Au8Ga2Sb (space group C2/m), (110) facet, 7.5 Å thin film by HSE06 → computed band gap 0.00 eV
Al2Ga2N3P (space group Cmm2) by GW (G₀W₀@r²SCAN) → computed band gap 1.12 eV
La3Zn2 (space group I4/mmm), (101) surface, 7.3 Å film by HISS → computed band gap 0.00 eV
lithium hexafluorosilicate (space group P321) by optB88-vdW → computed band gap 8.48 eV
Bi4SSeTe4 (space group P2/m) by HSE06+D3(BJ) → computed band gap 0.75 eV
vanadium aluminum carbide (space group R3m), (11-20) facet, 7.2 Å thin film by r2SCAN → computed band gap 0.00 eV [measured: bulk V2AlC (MAX phase): band gap = 0 eV (metallic, no gap)]
GaGe3Ti2, slab model of the (010) surface, film thickness ~11 Å, plane indexed on the ordered lattice, Nb replacing the outermost Ti atoms by HSE06 → computed band gap 0.00 eV
Mg2SeTe (space group R3m), (11-20) facet, 19.7 Å thin film by HSE06 → computed band gap 2.93 eV
Ca4MgS5 (space group Immm) by DD-r²SCANH → computed band gap 4.12 eV
Al4CuRu (space group P4/nbm), (100) facet, 11.9 Å thin film by v2-sregTM → computed band gap 0.00 eV
Cu2V, slab model of the (101) surface, thickness ≈ 10 Å, indexed as {331} in the underlying cubic cell, Ni substituted for the outermost Cu by PBEsol → computed band gap 0.00 eV
NbV2 (space group P63/mmc), (10-10) facet, 4.4 Å thin film by r²SCAN+SOC → computed band gap 0.00 eV
Cr5V (space group Cmmm), (010) facet, 18.0 Å thin film by rev-vdW-DF2 → computed band gap 0.00 eV
rubidium hexafluorobismuthate (space group R-3) by TM → computed band gap 3.42 eV
Cu2InTe4Tl (space group C2) by CAM-B3LYP → computed band gap 2.66 eV
Hg4O8STe (space group P2), 2D slab, 1 layer thick by rev-vdW-DF2 → computed band gap 2.08 eV
ruthenium monoboride, slab model of the (11-20) surface, thickness ≈ 7 Å, Os substituted for the outermost Ru by PBEsol → computed band gap 0.00 eV
Pb2CdTeSe2 (space group C2) by HSE06 → computed band gap 0.68 eV
tin arsenide, slab model of the (10-10) surface, thickness ≈ 10 Å, Au substituted for the outermost As by HSE06 → computed band gap 0.00 eV
AsIrTe (space group P21/c), (100) facet, 12.4 Å thin film by SCAN+rVV10 → computed band gap 0.55 eV
VAu (space group P21/m), (010) surface, 6.9 Å film by PBEsol → computed band gap 0.00 eV
GaIn5Mg4, slab model of the (001) surface, film thickness ~14 Å, plane indexed on the ordered lattice, Al replacing the outermost In atoms by PBEsol → computed band gap 0.00 eV
Rh5Pd (space group P4/mmm) by optPBE-vdW → computed band gap 0.00 eV
zinc tungstate, slab model of the (001) surface, t_film ≈ 8 Å, surface ∥ parent {101}_tet by HSE12 → computed band gap 3.92 eV
TiW3 (space group Fm-3m), (110) facet, 4.4 Å thin film by HSE06 → computed band gap 0.00 eV
Hf2IrSi2 (space group Immm) by HSE12+SOC → computed band gap 0.00 eV
Cu2GeS2Se (space group Imm2), (010) facet, 5.6 Å thin film by HSE06 → computed band gap 1.09 eV
Hf2La2O5Se2 (space group I4/mmm), (101) facet, 12.0 Å thin film by HSE06 → computed band gap 2.62 eV
Al2Ni2Y (space group I4/mmm), (100) facet, 7.9 Å thin film by vdW-DF3-opt1 → computed band gap 0.00 eV
CdMg4ZnO6 (space group Cm) by r2SCAN → computed band gap 2.42 eV
HgPb2SeSnTe3 (space group Pm) by r2SCAN (remark: doubtful: the gap is so narrow that the bands may be crossed or inverted) → computed band gap 0.06 eV
AgBiMg (space group P4/nmm), (001) facet, 20.6 Å thin film by r2SCAN → computed band gap 0.00 eV